Computed values

With scalar-relativistic r2SCAN, we obtain for an isolated neutral Ne–Ru atom pair (lowest state found, E(AB) − E(A) − E(B)) (remark: not checked against measurements) a V(r = 1.8 Å) of 2.572 eV, a V(r = 2 Å) of 1.161 eV, a V(r = 2.2 Å) of 0.550 eV, a V(r = 2.4 Å) of 0.269 eV, a V(r = 2.6 Å) of 0.132 eV and a V(r = 2.8 Å) of 0.062 eV.
With scalar-relativistic PBE0, we obtain for an isolated neutral H–Y atom pair (lowest state found, E(AB) − E(A) − E(B)) (remark: not checked against measurements) a V(r = 0.6 Å) of 65.10 eV, a V(r = 0.7 Å) of 39.27 eV, a V(r = 0.8 Å) of 24.17 eV, a V(r = 0.9 Å) of 14.97 eV, a V(r = 1 Å) of 9.093 eV and a V(r = 1.1 Å) of 5.171 eV.
With scalar-relativistic CCSD(T), we obtain for an isolated neutral C–Cd atom pair (lowest state found, E(AB) − E(A) − E(B)) (remark: not checked against measurements) a V(r = 1.6 Å) of 2.257 eV, a V(r = 1.8 Å) of 0.229 eV and a V(r = 2 Å) of -0.531 eV.
Calculations on an isolated neutral Ca–Sc atom pair (lowest state found, E(AB) − E(A) − E(B)) with scalar-relativistic Hartree-Fock (remark: not checked against measurements) yield a V(r = 0.2 Å) of 8130.7 eV, a V(r = 0.25 Å) of 5195.8 eV, a V(r = 0.3 Å) of 3420.3 eV, a V(r = 0.35 Å) of 2346.5 eV, a V(r = 0.4 Å) of 1662.0 eV and a V(r = 0.45 Å) of 1208.3 eV.
Calculations on an isolated neutral Fe–As atom pair (lowest state found, E(AB) − E(A) − E(B)) with scalar-relativistic PBE0 (remark: not checked against measurements) yield a V(r = 0.6 Å) of 753.7 eV, a V(r = 0.7 Å) of 449.0 eV, a V(r = 0.8 Å) of 271.6 eV, a V(r = 0.9 Å) of 164.8 eV, a V(r = 1 Å) of 100.7 eV and a V(r = 1.1 Å) of 62.27 eV.
With scalar-relativistic LDA, we obtain for an isolated neutral N–Ir atom pair (lowest state found, E(AB) − E(A) − E(B)) (remark: not checked against measurements; lacks spin-orbit coupling, which matters here) a V(r = 0.8 Å) of 131.4 eV, a V(r = 0.9 Å) of 70.47 eV, a V(r = 1 Å) of 35.79 eV, a V(r = 1.1 Å) of 15.61 eV, a V(r = 1.2 Å) of 3.836 eV and a V(r = 1.3 Å) of -2.821 eV.
Calculations on an isolated neutral Ni–Ag atom pair (lowest state found, E(AB) − E(A) − E(B)) with scalar-relativistic PBE0 (remark: not checked against measurements) yield a V(r = 1.3 Å) of 34.97 eV, a V(r = 1.4 Å) of 21.84 eV, a V(r = 1.5 Å) of 13.31 eV, a V(r = 1.6 Å) of 7.793 eV, a V(r = 1.8 Å) of 1.932 eV and a V(r = 2 Å) of -0.502 eV.
Calculations on an isolated neutral Ne–S atom pair (lowest state found, E(AB) − E(A) − E(B)) with scalar-relativistic ωB97M-V (remark: not checked against measurements) yield a V(r = 0.8 Å) of 87.17 eV, a V(r = 0.9 Å) of 52.19 eV, a V(r = 1 Å) of 32.14 eV, a V(r = 1.1 Å) of 20.32 eV, a V(r = 1.2 Å) of 13.17 eV and a V(r = 1.3 Å) of 8.770 eV.
With scalar-relativistic LDA, we obtain for an isolated neutral Li–As atom pair (lowest state found, E(AB) − E(A) − E(B)) (remark: not checked against measurements) a V(r = 0.8 Å) of 47.97 eV, a V(r = 0.9 Å) of 30.29 eV, a V(r = 1 Å) of 19.79 eV, a V(r = 1.1 Å) of 13.26 eV, a V(r = 1.2 Å) of 8.993 eV and a V(r = 1.3 Å) of 6.100 eV.
Calculations on an isolated neutral Zr–Os atom pair (lowest state found, E(AB) − E(A) − E(B)) with scalar-relativistic CCSD(T) (remark: not checked against measurements) yield a V(r = 0.7 Å) of 1059.5 eV, a V(r = 0.9 Å) of 373.6 eV and a V(r = 1 Å) of 223.0 eV.
With scalar-relativistic MP2, we obtain for an isolated pair of neutral C and Ne atoms (lowest electronic state found, relative to the separate atoms) (remark: not checked against measurements) a V(r = 0.7 Å) of 54.08 eV, a V(r = 0.8 Å) of 31.14 eV, a V(r = 0.9 Å) of 18.62 eV, a V(r = 1 Å) of 11.64 eV, a V(r = 1.1 Å) of 7.630 eV and a V(r = 1.2 Å) of 5.218 eV.
Calculations on an isolated neutral Ar–Re atom pair (lowest state found, E(AB) − E(A) − E(B)) with scalar-relativistic LDA (remark: not checked against measurements; lacks spin-orbit coupling, which matters here) yield a V(r = 2.8 Å) of 0.121 eV, a V(r = 3 Å) of 0.026 eV, a V(r = 3.25 Å) of -0.032 eV and a V(r = 3.5 Å) of -0.051 eV.
With scalar-relativistic Hartree-Fock, we obtain for an isolated neutral I–Tl atom pair (lowest state found, E(AB) − E(A) − E(B)) (remark: not checked against measurements) a V(r = 0.4 Å) of 9131.2 eV, a V(r = 0.45 Å) of 6418.3 eV, a V(r = 0.5 Å) of 4674.0 eV, a V(r = 0.6 Å) of 2641.8 eV, a V(r = 0.7 Å) of 1545.5 eV and a V(r = 0.8 Å) of 944.0 eV.
Calculations on an isolated neutral Ge–Sr atom pair (lowest state found, E(AB) − E(A) − E(B)) with scalar-relativistic r2SCAN (remark: not checked against measurements) yield a V(r = 0.3 Å) of 7844.1 eV, a V(r = 0.35 Å) of 5278.4 eV, a V(r = 0.4 Å) of 3681.5 eV, a V(r = 0.45 Å) of 2622.6 eV, a V(r = 0.5 Å) of 1928.9 eV and a V(r = 0.6 Å) of 1080.4 eV.
Calculations on an isolated neutral B–Hg atom pair (lowest state found, E(AB) − E(A) − E(B)) with scalar-relativistic PBE0 (remark: not checked against measurements) yield a V(r = 1.8 Å) of 0.738 eV, a V(r = 2 Å) of -0.109 eV and a V(r = 2.2 Å) of -0.369 eV.
Calculations on an isolated neutral Na–Si atom pair (lowest state found, E(AB) − E(A) − E(B)) with scalar-relativistic r2SCAN (remark: not checked against measurements) yield a V(r = 1.4 Å) of 9.534 eV, a V(r = 1.5 Å) of 6.905 eV, a V(r = 1.6 Å) of 4.859 eV, a V(r = 1.8 Å) of 1.934 eV, a V(r = 2 Å) of 0.133 eV and a V(r = 2.2 Å) of -0.875 eV.